DFT results

When Bi$_{2}$CuO$_{3}$(SO$_{4}$) (space group #15) is calculated with DFT (r2SCAN), the m$_{e}$* along b is 1.5 m0.

We ran DFT (r2SCAN) on MgNi$_{6}$ZnN$_{2}$ (space group #225) and found that its electric field gradient V$_{zz}$ at Mg is 0.00 ×10²¹ V/m², its electric field gradient V$_{zz}$ at Ni is 3.61 ×10²¹ V/m², its Ni quadrupolar asymmetry parameter η$_{Q}$ is 0.02, its Ni quadrupolar coupling constant C$_{Q}$ (absolute value) is 14.1 MHz, its maximum nickel nuclear quadrupole resonance (NQR) frequency is 7.07 MHz and its electric field gradient V$_{zz}$ at Zn is 0.00 ×10²¹ V/m².